Calculated properties

DFT (PBEsol) gives HgZn<sub>3</sub>S<sub>2</sub>Se<sub>2</sub> (space group Pmm2) a volume per atom of 22.2 Å³/atom.
rSCAN predicts that Ba<sub>4</sub>MgO<sub>5</sub> (space group I4/m) has an E<sub>f</sub> of -2.65 eV atom⁻¹.
DFT (PBEsol) predicts that Sr<sub>6</sub>SnSiNF (space group F-43m) has a lowest zone-center optical phonon frequency (negative if imaginary) of -36.80 1/cm.
MVS predicts that SrZrSb<sub>2</sub> (space group R-3m) (lattice parameters set to SrTiSb<sub>2</sub> values) has an electronic density of states near the Fermi level (within about 0.2 eV) of 0.164 states/eV per atom and a mean magnitude of the group velocity on the Fermi surface of 6.089 10⁵ m/s.